Calculated properties

A Rh interstitial defect (Rhᵢ) in tetragonal moly disilicide (MoSi₂) (I4/mmm, no. 139) was studied in r²SCAN, where its Rh Bader charge equals -2.70 e, its local magnetic moment on Rh equals 0 Bohr magnetons, its Ω_rel equals 25.6 Å^3, its shortest Rh-Si interatomic distance equals 2.14 Å and its shortest Rh-Mo interatomic distance equals 2.66 Å.